Computed values

When Sc3Mn2Si3 (Cmcm) is calculated with r²SCAN, the electrons per atom (filled shells, Sc 3d) is 1.9, the band centre from the Fermi level (filled shells, Sc 3d) is -1.84 eV, the electrons per atom (filled shells, Mn 3d) is 5.7, the band centre from the Fermi level (filled shells, Mn 3d) is -2.71 eV, the electrons per atom (filled shells, Si 3p) is 3.4 and the band centre from the Fermi level (filled shells, Si 3p) is -2.98 eV.
We ran r2SCAN+rVV10 on TiVSe4 (C2/m) and found that its electrons per atom (filled shells, Ti 3d) is 2.7, its band centre from the Fermi level (filled shells, Ti 3d) is -2.76 eV, its electrons per atom (filled shells, V 3d) is 3.7, its band centre from the Fermi level (filled shells, V 3d) is -2.19 eV, its electrons per atom (filled shells, Se 4p) is 4.4 and its band centre from the Fermi level (filled shells, Se 4p) is -2.92 eV.
We ran r²SCAN on Ag3In (C2/m) and found that its electrons per atom (filled shells, Ag 4d) is 9.8, its band centre from the Fermi level (filled shells, Ag 4d) is -5.06 eV, its electrons per atom (filled shells, In 5s) is 1.3, its band centre from the Fermi level (filled shells, In 5s) is -6.05 eV, its electrons per atom (filled shells, In 5p) is 2.6 and its band centre from the Fermi level (filled shells, In 5p) is -3.48 eV.
We ran r²SCAN on Zr3Au4Ge2 (P-62m) and found that its electrons per atom (filled shells, Ge 4p) is 3.2 and its band centre from the Fermi level (filled shells, Ge 4p) is -3.81 eV.
When HgSbAs (P3m1) is calculated with r2SCAN+rVV10, the electrons per atom (filled shells, Hg 5d) is 9.9, the band centre from the Fermi level (filled shells, Hg 5d) is -7.21 eV, the electrons per atom (filled shells, Sb 5s) is 1.8, the band centre from the Fermi level (filled shells, Sb 5s) is -9.39 eV, the electrons per atom (filled shells, Sb 5p) is 3.2 and the band centre from the Fermi level (filled shells, Sb 5p) is -3.80 eV.
When Ni8Ga2Si (C2/m) is calculated with r²SCAN, the electrons per atom (filled shells, Si 3p) is 3.1 and the band centre from the Fermi level (filled shells, Si 3p) is -4.94 eV.
We ran r²SCAN on BaSrPtAg (Amm2) and found that its electrons per atom (filled shells, Ba 5p) is 6.0, its band centre from the Fermi level (filled shells, Ba 5p) is -14.08 eV, its electrons per atom (filled shells, Pt 5d) is 9.5, its band centre from the Fermi level (filled shells, Pt 5d) is -2.54 eV, its electrons per atom (filled shells, Ag 4d) is 9.9 and its band centre from the Fermi level (filled shells, Ag 4d) is -5.21 eV.
When Ti3ZnGa4 (Pmna) is calculated with r²SCAN, the electrons per atom (filled shells, Ga 4p) is 2.5 and the band centre from the Fermi level (filled shells, Ga 4p) is -3.57 eV.
We ran r²SCAN on Ba2SrIrO6 (Fm-3m) and found that its electrons per atom (filled shells, Ba 5p) is 5.9, its band centre from the valence band top (filled shells, Ba 5p) is -11.88 eV, its electrons per atom (filled shells, Ir 5d) is 5.9, its band centre from the valence band top (filled shells, Ir 5d) is -5.08 eV, its electrons per atom (filled shells, O 2p) is 5.1 and its band centre from the valence band top (filled shells, O 2p) is -2.53 eV.
We ran r2SCAN+U on KNaCe2Br8 (P2/m) and found that its electrons per atom (filled shells, K 3p) is 6.0, its band centre from the valence band top (filled shells, K 3p) is -12.60 eV, its electrons per atom (filled shells, Ce 5d) is 1.5, its electrons per atom (filled shells, Ce 4f) is 1.2, its band centre from the valence band top (filled shells, Ce 4f) is -0.14 eV and its electrons per atom (filled shells, Br 4p) is 5.5.
We ran r²SCAN on Na3Y3HfS8 (R-3m) and found that its electrons per atom (filled shells, Y 4d) is 1.7, its electrons per atom (filled shells, Hf 5d) is 2.5, its electrons per atom (filled shells, S 3p) is 4.9 and its band centre from the valence band top (filled shells, S 3p) is -1.66 eV.
We ran r²SCAN on ScPt2Ga (Cmcm) and found that its electrons per atom (filled shells, Sc 3d) is 1.8, its band centre from the Fermi level (filled shells, Sc 3d) is -2.63 eV, its electrons per atom (filled shells, Pt 5d) is 9.0, its band centre from the Fermi level (filled shells, Pt 5d) is -3.43 eV, its electrons per atom (filled shells, Ga 4s) is 1.3 and its band centre from the Fermi level (filled shells, Ga 4s) is -7.03 eV.
When FrHfCl14 (P1) is calculated with r2SCAN+rVV10, the electrons per atom (filled shells, Hf 5d) is 2.4, the electrons per atom (filled shells, Cl 3p) is 5.1 and the band centre from the Fermi level (filled shells, Cl 3p) is -1.96 eV.
When Y3Pd3Ga8 (C2/m) is calculated with r²SCAN, the electrons per atom (filled shells, Ga 4p) is 2.2 and the band centre from the Fermi level (filled shells, Ga 4p) is -3.45 eV.
When Y(NH3)(BH4)3 (yttrium borohydride monoammoniate) (Cmc2_1) is calculated with r2SCAN+rVV10, the electrons per atom (filled shells, B 2p) is 2.7 and the band centre from the valence band top (filled shells, B 2p) is -1.23 eV.
When SrCoTeO6 (C2) is calculated with r2SCAN+U, the electrons per atom (filled shells, O 2p) is 5.0 and the band centre from the valence band top (filled shells, O 2p) is -2.35 eV.
When K2UGeO6 (P4_2/m) is calculated with r²SCAN, the electrons per atom (filled shells, Ge 4s) is 0.6, the band centre from the valence band top (filled shells, Ge 4s) is -6.48 eV, the electrons per atom (filled shells, Ge 4p) is 1.0, the band centre from the valence band top (filled shells, Ge 4p) is -3.43 eV, the electrons per atom (filled shells, O 2p) is 4.8 and the band centre from the valence band top (filled shells, O 2p) is -1.96 eV.
We ran r2SCAN+rVV10 on Nd(NO3)3·6H2O (P-1) and found that its electrons per atom (filled shells, N 2p) is 1.8, its band centre from the valence band top (filled shells, N 2p) is -7.62 eV, its electrons per atom (filled shells, H 1s) is 0.4, its band centre from the valence band top (filled shells, H 1s) is -6.62 eV, its electrons per atom (filled shells, Nd 5d) is 1.1 and its band centre from the valence band top (filled shells, Nd 5d) is -3.53 eV.
We ran r²SCAN on CsRuV2O8 (C2/m) and found that its electrons per atom (filled shells, Cs 5p) is 6.0, its band centre from the valence band top (filled shells, Cs 5p) is -5.91 eV, its electrons per atom (filled shells, Ru 4d) is 5.4, its band centre from the valence band top (filled shells, Ru 4d) is -4.26 eV, its electrons per atom (filled shells, V 3d) is 3.0 and its band centre from the valence band top (filled shells, V 3d) is -3.32 eV.
We ran r²SCAN on B2 common salt and found that its electrons per atom (filled shells, Cl 3p) is 5.8 and its band centre from the valence band top (filled shells, Cl 3p) is -1.44 eV.
We ran r2SCAN+rVV10 on C12H8CdI2N4O (P2_1) and found that its electrons per atom (filled shells, N 2p) is 3.4, its band centre from the valence band top (filled shells, N 2p) is -4.61 eV, its electrons per atom (filled shells, H 1s) is 0.7, its band centre from the valence band top (filled shells, H 1s) is -6.25 eV, its electrons per atom (filled shells, I 5p) is 5.7 and its band centre from the valence band top (filled shells, I 5p) is -0.47 eV.
When Pd12Cu3Ga (P4/mmm) is calculated with r²SCAN, the electrons per atom (filled shells, Ga 4p) is 2.0 and the band centre from the Fermi level (filled shells, Ga 4p) is -3.96 eV.
We ran r2SCAN+rVV10 on Rb3Y2AcTe6 (C2/m) and found that its electrons per atom (filled shells, Rb 4p) is 6.0, its band centre from the valence band top (filled shells, Rb 4p) is -10.96 eV, its electrons per atom (filled shells, Y 4d) is 1.7, its electrons per atom (filled shells, Ac 6d) is 1.9, its electrons per atom (filled shells, Ac 5f) is 0.4 and its band centre from the valence band top (filled shells, Ac 5f) is -2.26 eV.
We ran r2SCAN+rVV10 on InSn2Sb3 (I4/mmm) and found that its electrons per atom (filled shells, Sb 5s) is 1.6, its band centre from the Fermi level (filled shells, Sb 5s) is -9.03 eV, its electrons per atom (filled shells, Sb 5p) is 3.4 and its band centre from the Fermi level (filled shells, Sb 5p) is -2.75 eV.